Calculated properties

Compound & Space group & Case & Functional & Remark & Result \\
\hline
MgCu3S3Se & Pm & - & PET-MAD-S 1.6 (machine-learned potential) & - & incompressibility 74 GPa \\
Cd$_{2}$SeTe & #156 & ε$_{biax}$ = +0.8% in the (0001) plane & DFT-PBE & - & lattice parameter a 4.568 Å; lattice constant c 7.372 Å; density 5.377 g/cm³; mean distance to the closest neighbouring atom 2.741 Å; shortest Te–X distance (X in the first shell) 2.833 Å; longest Te bond length in the first coordination shell 2.871 Å \\
Fe$_{2}$LaO$_{6}$Pb & #155 & - & hybrid DFT (HSE06) & - & calculated E$_{gap}$ 0.0 eV \\
h-BN & - & uniaxially strained by +1.6% along [1$\bar{1}$00], zero transverse strain & rev-vdW-DF2 & - & mean distance to the closest neighbouring atom 1.457 Å; shortest B–X distance (X in the first shell) 1.457 Å; longest B bond length in the first coordination shell 1.468 Å \\
ScTe & #194 & uniaxially strained by +3% along [11$\bar{2}$0], zero transverse strain & DFT-PBEsol & - & N(E) within ~0.2 eV of E$_{F}$ 0.539 states/eV per atom; energy difference ΔE with respect to the unstrained lattice 6.164 meV/atom; applied uniaxial stress (σ > 0 for tension) 2.731 GPa \\
ReW$_{2}$ & #69 & ε$_{biax}$ = +1% in the (001) plane & EAM (force field) & - & energy difference ΔE with respect to the unstrained lattice 7.211 meV/atom; mean biaxial stress (tension positive) 6.903 GPa \\
GdN$_{2}$Y & #187 & under 15 GPa & DFT-PBEsol & without LO-TO splitting & highest Γ-point phonon frequency 489 1/cm \\
Cs2ZnS2O6 & R-3m & - & DFT-PBEsol & doubtful & m$_{h}$* (harmonic average over directions) 5.061 mₑ \\